First-principles data

SevenNet-l3i5 (machine-learned potential) predicts that Ca2OF2 in P-3m1 has a lowest optical phonon at the zone centre (negative if imaginary) of 145.9 cm⁻¹.
SevenNet-0 (machine-learned potential) gives Mg2ScSbO6 in No. 146 a lowest optical phonon at the zone centre (negative if imaginary) of 195.5 cm⁻¹.
EAM (force field) gives MoAu2 in No. 71 a lowest optical phonon at the zone centre (negative if imaginary) of 59.91 cm⁻¹.
PET-OMAD-S (machine-learned potential) predicts that ZrNb5C4 in No. 156 has a lowest optical phonon at the zone centre (negative if imaginary) of -53.27 cm⁻¹.
PBEsol gives Ta2W3Mo2 in R-3m a lowest optical phonon at the zone centre (negative if imaginary) of 139.9 cm⁻¹.
PBEsol gives TiPtSi2 in No. 47 a lowest optical phonon at the zone centre (negative if imaginary) of 56.93 cm⁻¹.
PBEsol gives UIr2Ge2 in No. 139 (+2% biaxial strain in the (001) plane) (remark: not the ground state) a lowest optical phonon at the zone centre (negative if imaginary) of 86.60 cm⁻¹.
PET-OMat-S (machine-learned potential) gives FeCu3F7 in No. 65 a lowest optical phonon at the zone centre (negative if imaginary) of -98.90 cm⁻¹.
PBEsol gives CaCu2O2 in No. 141 a lowest optical phonon at the zone centre (negative if imaginary) of 47.81 cm⁻¹, a mean electronic relative permittivity of 6.780 and a long-wavelength refractive index (mean over directions) of 2.604.
rVV10 predicts that TiZrTaSe6 in P3m1 has a lowest optical phonon at the zone centre (negative if imaginary) of 21.35 cm⁻¹.
PBEsol predicts that MnZnF4 in No. 30 (remark: not the ground state) has a lowest optical phonon at the zone centre (negative if imaginary) of 98.18 cm⁻¹.
HSE06 gives Ta2Co3Cu in R-3m a lowest optical phonon at the zone centre (negative if imaginary) of -52.27 cm⁻¹.
rVV10 predicts that C10H24Cu2N4O8 in P-1 (at 8 GPa) (remark: not the ground state; doubtful) has a lowest optical phonon at the zone centre (negative if imaginary) of 92.34 cm⁻¹.
SevenNet-l3i5 (machine-learned potential) predicts that Mg3Al2S5Se in No. 146 has a lowest optical phonon at the zone centre (negative if imaginary) of 71.26 cm⁻¹.
SevenNet-0 (machine-learned potential) predicts that CdRhBr6 in No. 148 has a lowest optical phonon at the zone centre (negative if imaginary) of 38.51 cm⁻¹.
PET-OMAD-S (machine-learned potential) gives BaCaIn2Bi4 in No. 74 a lowest optical phonon at the zone centre (negative if imaginary) of 13.50 cm⁻¹.
PET-OMAD-S (machine-learned potential) gives RuPt in No. 123 (+3.38% shear strain between [001] and [100]) a lowest optical phonon at the zone centre (negative if imaginary) of 152.5 cm⁻¹.
PET-OMat-S (machine-learned potential) gives TaFe6Zn in No. 123 a lowest optical phonon at the zone centre (negative if imaginary) of 103.8 cm⁻¹.
PBEsol predicts that Hg3ZnSe3Te in No. 25 has a lowest optical phonon at the zone centre (negative if imaginary) of 19.66 cm⁻¹.
MACE-MPA-0 (machine-learned potential) gives InB3P2Sb2 in Cmm2 (remark: doubtful: it relaxed to a cell whose proportions differ from the given one's by over 8%) a lowest optical phonon at the zone centre (negative if imaginary) of 44.83 cm⁻¹.
PBEsol predicts that ScBi2AlGaN5 in No. 8 has a lowest optical phonon at the zone centre (negative if imaginary) of 48.19 cm⁻¹.
GFN1-xTB (tight binding) gives Pb5Se4Te in P63/mmc a lowest optical phonon at the zone centre (negative if imaginary) of 11.92 cm⁻¹.
PET-OMat-S (machine-learned potential) gives Ta2W3Co4 in No. 164 a lowest optical phonon at the zone centre (negative if imaginary) of 75.14 cm⁻¹.
PBEsol predicts that Pt7Al in Fm-3m has a lowest optical phonon at the zone centre (negative if imaginary) of 51.32 cm⁻¹.